Calculated properties

Task: estimate the LDA + Kubo-Greenwood on PBEsol geometries result for Sb randomly substituted for Mo in Mo [Im-3m, cubic] (12.0 per 100 lattice sites, atoms at rest, averaged over directions).
Answer: residual (zero-temperature) resistivity 98.1 μΩ-cm and residual electrical resistivity normalized by defect concentration 8.2 μΩ cm per % of sites

Q: What does PBEsol ΔSCF on r²SCAN geometries give for Sc on Al's site next to a vacancy of N in wurtzite AlN [P63mc] (charge +1, atom: Al with 3 N at 1.85 to 1.88 Å, 1.9 Å from the defect) (remark: such values missed their lab check, which had only other elements)?
A: The Al 2p core-level binding energy shift from the defect-free crystal is 0.61 eV.

Q: What does DFT (LDA) give for a parallel bilayer of boron phosphide midway between Ab Bc and Ab Ca stacking (sites lettered from the bottom, anions in capitals) (remark: not checked against measurements)?
A: The energy relative to Ab Bc stacking is 12.32 meV per unit cell and the interlayer separation measured between the facing planes of atoms is 3.643 angstrom.

Q: What does a mean-field microkinetic model on r²SCAN+rVV10//rev-vdW-DF2 (worse than guessing on published processes) give for thermal ALD growth of Rh on the Rh(100) surface by alternating (η5-C5H5)Rh(η4-C4H6) and O3 pulses (doses: 10 Pa for 2 s then 100 Pa for 10 s, with 5 s purges) (remark: this model missed its lab check; the precursor already loosens a ligand as it lands; the model has no sink for the precursor's carbon, so any that stays limits growth; saturation is unsure, as dense layers rebuild the surface)?
A: The T_low of the atomic layer deposition window, scanned from 50 to 400 °C is 175 °C.

Q: What does HSE06 on r²SCAN geometries give for a Ga atom (bonded to 5 O; 3.19 Å from the defect) at an O vacancy with one H 2.4 Å away (charge -1; as H on metal; the missing O was bonded to 1 Ga and 2 Zn; the metals nearest to the vacant site are Ga at 1.4 Å, Zn at 1.6 Å, Zn at 1.7 Å, Ga at 3.3 Å and Ga at 3.4 Å) in amorphous gallium zinc oxide with an atomic Ga:Zn ratio of 1:1 (remark: such values missed their lab check; a learned potential made the glass; metals trap two of the electrons)?
A: The ⁷¹Ga QCC (C_Q) is 19.9 MHz.

Q: What does r²SCAN+rVV10 give for a shorted capacitor of tetragonal (P4mm) PbTiO3 (001) between SrO-ended SrRuO3(001) electrodes (17 cation planes thick, ending in TiO2, cubic perovskite SrRuO3 strained to fit the film, abrupt single-domain model, with Nb in place of all the outermost cations at its top interface, polarized away from the top interface, reached by spontaneous reversal from the opposite polarity, planes counted from the interface that the polarization points away from) (remark: not checked against measurements)?
A: The average Bader charge of the cations in cation plane 7 is 2.30 e, the average Bader charge of the cations in cation plane 8 is 1.43 e, the average Bader charge of the cations in cation plane 9 is 2.29 e, the average Bader charge of the cations in cation plane 10 is 1.43 e, the average Bader charge of the cations in cation plane 11 is 2.29 e and the average Bader charge of the cations in cation plane 12 is 1.43 e.

Task: estimate the ωB97M-V//ωB97X-D3(BJ) result for the reactant complex (RC) of Ir(Me-amd)(CO) + HI → IrH(Me-amd)I(CO), a gas-phase oxidative addition (singlet; Me-amd: N,N'-dimethylacetamidinate) (remark: not checked against measurements).
Answer: H − H(separated reactants) at 298 K -109.2 kJ mol⁻¹

Task: estimate the PBE0-D3(BJ)/SMD//B3LYP-D4 result for the aqueous cleavage of the Si-N bond of Si(NH2)3-NH2 (a cluster model of silicon nitride) by water (1 further explicit water, in pure water, associative path) (remark: this method missed its lab check; the change with temperature is unreliable; ωB97M-V's Si-N barriers are far below those from measured etch rates).
Answer: log10 of the pseudo-first-order Eyring rate constant per bond in s⁻¹ at 80 °C in pure water -0.7 and log10 of the pseudo-first-order Eyring rate constant per bond in s⁻¹ at 160 °C in pure water 0.4

Task: estimate the r²SCAN with semicore states result for an O atom (bonded to 1 Ga and 3 Zn at 1.89 to 2.12 Å) in amorphous In-Ga-Zn oxide (In:Ga:Zn = 1:2:1) (defect-free, quenched sample 5) (remark: such values missed their lab check; a learned potential made the glass).
Answer: electric quadrupole coupling constant C_Q of the O-17 nucleus -3.25 MHz

Task: estimate the DFT (r2SCAN) result for AlTi [P4/mmm, tetragonal] (L10 structure, in uniaxial strain normal to (100), lateral lattice held) (remark: run without spin, though a magnetic state lies lower at the highest stress).
Answer: σ_true (tension, ε = 18%) 22.9 GPa

Task: estimate the rev-vdW-DF2//r²SCAN+rVV10 result for Sn(NMe2)4 adsorbed on fluorinated bixbyite In2O3(111), with 3.4 bridging F per nm² (coverage 0.56 per nm², intact) (remark: not checked against measurements; a bond of the surface opens).
Answer: energy of adsorption, negative when adsorption is favorable -2.30 eV

Q: What does transition-state theory with Eckart tunneling on ωB97M-V//ωB97X-D3(BJ) give for the gas-phase silylation VOCl3 + SiH2Cl2 → VO(SiHCl2)Cl2 + HCl (remark: not checked against measurements)?
A: The log10(k_∞/k_coll) at 100 °C is -27.0, the log10(k_∞/k_coll) at 200 °C is -22.4, the log10(k_∞/k_coll) at 300 °C is -19.3 and the log10(k_∞/k_coll) at 400 °C is -17.2.

Task: estimate the DFT (r2SCAN) result for Os diffusing by the vacancy mechanism in Ni3Si [Pm-3m, cubic] (on Ni's site, paired with a vacancy of Ni) (remark: not checked against measurements).
Answer: solute–vacancy binding enthalpy at 0 K (positive when the pair is bound) 0.21 eV

Task: estimate the HISS result for S on O's site next to a vacancy of O in monoclinic HfO2 [P21/c] (on the O site with 3 Hf neighbours at a mean 2.08 Å and the O site with 3 Hf neighbours at a mean 2.08 Å, net spin 1 μB at charge -1 and 0 μB at charge -2) (remark: it has rearranged away from the named sites; one charge is never the lowest (negative U); such values missed their lab check).
Answer: vertical electron photoionization energy of the defect in charge state -2 1.25 eV

Q: What does r²SCAN-D4//ωB97X-D3(BJ) give for the gas-phase dissociation SeCl(NEt2) → SeCl + NEt2 (remark: not checked against measurements)?
A: The bond cleavage energy at 0 K is 2.17 eV.

Q: What does r²SCAN ΔSCF on r²SCAN+rVV10 geometries give for an O atom (in Cl2MoO2; bonded to Mo) of reacted MoO2Cl2 (turned into Cl2FMoO2 (with F from the slab, on F and Ti)) on fluorinated anatase TiO2(101), with 5.2 terminal F and 5.2 bridging F per nm² (coverage 0.86 per nm²) (remark: its lab check passed, but had no case like this; other products may be lower)?
A: The binding energy E_b of the oxygen 1s level with respect to the vacuum level of the surface without adsorbates (calibrated to one measured line) is 538.59 eV, the XPS chemical shift of O 1s from the substrate component is 1.25 eV, the initial-state contribution to the substrate-referenced oxygen 1s binding-energy shift is 0.94 eV and the final-state (screening) contribution to the O 1s binding energy shift from the substrate line is 0.31 eV.

Q: What does G0W0@ωB97X-D3(BJ)//ωB97X-D3(BJ) give for gaseous Hf(NH2)3(NMe2) (name: triamido(dimethylamido)hafnium) (remark: not checked against measurements)?
A: The BE of occupied level 7 (levels counted from the highest, degeneracies grouped) is 13.0 eV, the BE of occupied level 8 (levels counted from the highest, degeneracies grouped) is 13.7 eV, the BE of occupied level 9 (levels counted from the highest, degeneracies grouped) is 14.9 eV, the BE of occupied level 10 (levels counted from the highest, degeneracies grouped) is 15.3 eV, the BE of occupied level 11 (levels counted from the highest, degeneracies grouped) is 15.6 eV and the BE of occupied level 12 (levels counted from the highest, degeneracies grouped) is 15.7 eV.

Task: estimate the DFT-PBEsol result for F diffusion along the Ru(0001)/Ti-terminated TiN(111) coincidence interface (matched at 16:13 surface cells, rotated by 13.9°, TiN strained by 0.3% and 0.3%) (remark: the same calculation in r2SCAN missed its lab check; an idealized interface).
Answer: sum of migration energy along [2-1-10] and any defect formation energy 1.92 eV, sum of migration energy along [01-10] and any defect formation energy 1.92 eV, minimum activation energy over directions, referenced to bulk diffusion -0.01 eV and Q_gb − Q_v + E_seg (minimum over directions, E_seg < 0 for segregation) -3.62 eV

Task: estimate the r²SCAN with HSE06 band edges result for an Ir-on-Pb substitution in tetragonal TiPbO3 (in the growth that favours it most, with chemical potentials relative to the elements of 0 eV for Ir and -1.27 eV for Pb) (remark: not checked against measurements).
Answer: defect formation energy of the +3 charge state for E_F at the valence band edge 0.49 eV, defect formation energy of the +2 charge state for E_F at the valence band edge 0.85 eV, defect formation energy of the +1 charge state for E_F at the valence band edge 1.53 eV, defect formation energy of the 0 charge state for E_F at the valence band edge 2.53 eV, defect formation energy of the -1 charge state for E_F at the valence band edge 3.81 eV and formation energy ΔE_f with the Fermi level at the center of the bandgap 2.28 eV

Task: estimate the r²SCAN with a full core hole result for an O atom (neighbours Ga at 1.83 Å (which has 5 O), Zn at 1.96 Å (4 O), Zn at 2.03 Å (4 O), Zn at 2.23 Å (4 O)) in low-density non-crystalline InGaZnO4 (mass density 5.53 g/cm³) (defect-free, quenched sample 5, 1 eV broadening, energy scale calibrated to ZnO's measured peak) (remark: such values missed their lab check; a learned potential made the glass).
Answer: O K-edge absorption threshold (taken at a cross-section of 0.25 Mb) 532.36 eV, O K-edge absorption centroid position in the 528–548 eV window 538.59 eV, O K-edge XAS peak position (1st of 2 peaks) 535.7 eV and energy of the 2nd of 2 maxima in the oxygen K-edge X-ray absorption spectrum 537.5 eV

Q: What does DFT (r2SCAN) give for layered hexagonal (held flat) AlN with Ga on 16.7% of the cation sites and La on 16.7% of the cation sites (stress-free, one quasi-random Al32Ga8La8N48 cell) (remark: not checked against measurements)?
A: The lattice parameter a is 3.452 angstrom and the c-axis lattice constant is 4.581 angstrom.

Task: estimate the DFT (r2SCAN) result for an O atom (bonded to 4 In; 2.75 Å from the defect) at an O vacancy (charge +2; the missing O was bonded to 2 In and 2 Zn; nearest metals Zn at 2.3 Å, Zn at 2.4 Å, In at 2.5 Å, In at 2.6 Å and Zn at 2.9 Å) in amorphous indium zinc oxide with an atomic In:Zn ratio of 1:3 (remark: such values missed their lab check; a learned potential made the glass).
Answer: electric quadrupole coupling constant C_Q of the O-17 nucleus 2.45 MHz and η_Q 0.84

Q: What does r²SCAN+rVV10 give for an O atom (bonded to O, and to P of the surface) of intact adsorbed O2 on clean InP(110) surface (coverage 0.68 per nm²) (remark: a bond of the surface opens)?
A: The interatomic distance between bonded O atoms is 1.55 angstrom, the interatomic distance of the O-P bond (adsorbate to substrate) is 1.68 angstrom and the vertical distance above the highest heavy atom of the adsorbate-free surface is 0.4 angstrom.

Q: What does HSE06-D3(BJ)//r²SCAN+rVV10 give for the reaction AlMe3 → AlMe2* + Me* (dissociative adsorption) on bare wurtzite ZnO(10-10) (1.34 nm² cell) (remark: not checked against measurements)?
A: The adsorption energy before reaction (negative if bound) is -2.57 eV, the E_rxn (product vs. separated reactants) is -1.10 eV and the best-site reaction energy, separated reactants to product (best of the sites found) is -2.84 eV.